formula & method & remark & thermochemical threshold at 0 K [eV] \\
\hline
electron-impact cracking of GaF$_2$Cl gas to GaF$_2$⁺ + Cl + 2e⁻ & PBE0-D3(BJ)//ωB97X-D3(BJ) & not checked against measurements & 13.35 \\